Computed values

compound	symmetry	case	theory	average volume per atom [Å³ per atom]
Ba₂SnPbO₆	Fm3̄m	-2% equibiaxial strain in (001)	PBE	15.1